Calculated properties

## amorphous In-Ga-Zn-O (In:Ga:Zn = 5:1:6), O atom (bonded to 2 In and 2 Zn at 2.08 to 2.14 Å), quenched, defect-free, sample ID 5
HSE06 on r2SCAN geometries results
remark: such values missed their lab check; a learned potential made the glass
¹⁷O quadrupolar coupling constant C_Q: 4.19 MHz

## amorphous In-Ga-Zn-O (In:Ga:Zn = 1:4:1), O atom (bonded to 2 In and 1 Ga; to 1 In, 2 Ga and 1 Zn without the defect; 1.82 Å from the defect) at an O vacancy holding one H (charge -1; as H on metal; the missing O was bonded to 1 In, 2 Ga and 1 Zn; nearest metals Ga at 1.7 Å, Zn at 2.1 Å, In at 2.3 Å, Ga at 2.6 Å and Ga at 3.4 Å)
r2SCAN results
remark: such values missed their lab check; a learned potential made the glass; metals trap two of the electrons, and in HSE06 such forms are almost never as stable as charge +1; includes a lasting rearrangement of the glass
¹⁷O quadrupolar coupling constant C_Q: 3.68 MHz
electric field gradient asymmetry parameter: 0.29

## amorphous In-Ga-O with In:Ga = 1:2, O atom (bonded to 1 In and 1 Ga at 1.77 to 2.01 Å), quenched, defect-free, sample ID 4
r2SCAN results
remark: such values missed their lab check; a learned potential made the glass
¹⁷O quadrupolar coupling constant C_Q: -6.23 MHz
electric field gradient asymmetry parameter: 0.58

## amorphous Ga-Zn-O with Ga:Zn = 5:1, O atom (bonded to 2 Ga and 1 Zn; 3.73 Å from the defect) at interstitial H (charge +1; as a hydroxyl; nearest metals Ga at 2.4 Å, Ga at 2.5 Å, Ga at 2.5 Å, Zn at 3.0 Å and Ga at 3.1 Å)
HSE06 on r2SCAN geometries results
remark: such values missed their lab check; a learned potential made the glass
¹⁷O quadrupolar coupling constant C_Q: 6.00 MHz

## amorphous In-Ga-Zn oxide (In:Ga:Zn = 10:1:1), O atom (bonded to 3 In and 1 Zn; 3.13 Å from the defect) at an O vacancy with one H 3.6 Å away (charge -1; as H on metal; the missing O was bonded to 3 In and 1 Zn; the metals nearest to the vacant site are In at 1.7 Å, In at 2.0 Å, In at 2.3 Å, In at 3.5 Å and In at 3.9 Å)
r2SCAN results
remark: such values missed their lab check; a learned potential made the glass; it may ionize in a larger cell; metals trap two of the electrons, and in HSE06 such forms are almost never as stable as charge +1; the sign means little, as η is near 1
¹⁷O quadrupolar coupling constant C_Q: -2.30 MHz
electric field gradient asymmetry parameter: 0.99

## amorphous In-Zn oxide (In:Zn = 2:1), O atom (bonded to 4 In; 3.45 Å from the defect) at an O vacancy with one H 3.1 Å away (charge -1; as H on metal; the missing O was bonded to 3 In; the metals nearest to the vacant site are In at 1.5 Å, In at 2.1 Å, In at 2.4 Å, Zn at 2.4 Å and In at 3.6 Å)
HSE06 on r2SCAN geometries results
remark: such values missed their lab check; a learned potential made the glass; it may ionize in a larger cell; metals trap two of the electrons, and in HSE06 such forms are almost never as stable as charge +1; includes a lasting rearrangement of the glass
¹⁷O quadrupolar coupling constant C_Q: -1.78 MHz

## amorphous InGaZnO₄ generated with a cooling rate of 270 K/ps, O atom (bonded to 2 In and 2 Zn; 3.59 Å from the defect) at an O vacancy with one H 4.6 Å away (charge +1; as H on metal; the missing O was bonded to 1 In and 3 Zn; the metals nearest to the vacant site are Zn at 1.9 Å, Zn at 2.3 Å, In at 2.6 Å, Zn at 2.9 Å and Ga at 3.2 Å)
HSE06 on r2SCAN geometries results
remark: such values missed their lab check; a learned potential made the glass; includes a lasting rearrangement of the glass
¹⁷O quadrupolar coupling constant C_Q: -2.07 MHz

## amorphous In-Ga-O with In:Ga = 3:1, O atom (bonded to 3 In; to 3 In and 1 Ga without the defect; 2.46 Å from the defect) at an O vacancy (charge +2; the missing O was bonded to 4 In; nearest metals In at 2.5 Å, In at 2.6 Å, In at 2.7 Å, In at 2.8 Å and Ga at 2.9 Å)
LAK on r2SCAN geometries results
remark: such values missed their lab check; a learned potential made the glass
¹⁷O quadrupolar coupling constant C_Q: 5.01 MHz